DFT results

* Mo impurity in a Σ3 [1-10](112) symmetric tilt boundary of FCC Ir, substitutional at Ir site, 5.52 solute atoms/nm²: DFT (r2SCAN) (remark: the solute's site lies off the boundary plane) smallest distance between an molybdenum atom and any iridium atom 2.63 Å, shortest Mo–Mo interatomic distance 2.72 Å, Bader charge of the Mo solute 1.06 e, expansion normal to the boundary relative to the clean boundary 0.03 Å